Simulation summary

GGA-PBEsol predicts that a neutral titanium vacancy defect (Vac_{Ti}) (site 1 of 2) in BaSrTi2O6 in Cm (simulation box of 30 atoms) has a mean radial shift ⟨Δr⟩ of the defect's first neighbours (negative if inward) of 0.119 Å and a maximum host-atom displacement of 0.185 Å.

GGA-PBEsol predicts that the D03 Fe3Si(110) surface (t_film = 7.9 Å) has a DOS within ~0.2 eV of EF of 0.873 states/eV per atom, a spin polarization near the Fermi level of -29.77 % and a largest on-site spin moment of 2.562 Bohr magnetons.

DFT-LDA predicts that the FeB-type TiB(001) surface (t_film = 6.8 Å) has a workfunction of 3.5 eV.

r2SCAN meta-GGA predicts that Ti2Pt2GeSi in R3m (remark: doubtful: it includes the strain energy of another functional's geometry) has a formation enthalpy of -1.0 eV atom⁻¹.

r2SCAN meta-GGA predicts that a neutral interstitial boron atom (B_{i}) in ε-Fe2N-type W2C (W-rich limit, 27-atom supercell) (remark: doubtful: it includes the strain energy of another functional's geometry) has a formation enthalpy of 0.7 eV.

HSE06@PBE gives ordered In0.5Ga0.5S in R3m a calculated largest eigenvalue gap in the neighborhood of the Fermi level of 1.718 eV and a calculated HOMO-LUMO energy gap ΔEHL of 1.718 eV.

PBE+D3(BJ) gives Pb3SnI8 in P2/m an average interlayer distance d of 7.053 Å.

SCAN gives epsilon-FeSi-type NiSi a DOS within ~0.4 eV of EF of 0.334 states/eV per atom.

r2SCAN meta-GGA gives a neutral oxygen vacancy defect (Vac_{O}) (next to 3 W) in NbWO4 in P-6m2 (simulation box of 24 atoms) (remark: doubtful) a DOS within ~0.4 eV of EF of 0.340 states/eV per atom.

AM05 predicts that the (11-20) surface of NiAs-type PtSb in P63/mmc (8.5 Å film) has a DOS within ~0.2 eV of EF of 0.436 states/eV per atom.

GGA-PBEsol predicts that Ni8Mg3MnSn4 in Pm-3m (remark: doubtful: it includes the strain energy of another functional's geometry) has an energy relative to the composition-weighted average of Ni2MnSn and Ni2MgSn in their Fm-3m forms of -1.134 meV per atom.

GGA-PBEsol predicts that the GaAlAsSb(11-20) surface in P3m1 (t_film = 6.2 Å) has a calculated minimum direct energy gap of 0.827 eV.

As measured, HgSe (F-43m) has an ionisation energy of 5.8 eV (photoelectric threshold). PBE+D3(BJ) predicts that the zincblende HgSe(110) surface (t_film = 19.9 Å) has a valence band maximum below the vacuum level of 5.2 eV.

PET-OMat-S+D3(BJ) (machine-learned potential) predicts that a neutral Te-on-Se antisite (site 1 of 2) in a sheet of Ga6Se3Te2S (36-atom cell, from the pure elements) has a formation enthalpy of 0.5 eV.

r2SCAN meta-GGA predicts that the EuSrO2(110) surface in P4/mmm (t_film = 5.1 Å) has a largest on-site spin moment of 6.535 Bohr magnetons.

GGA-PBEsol gives BeZn3S3Se in R3m a formation enthalpy of -0.8 eV atom⁻¹.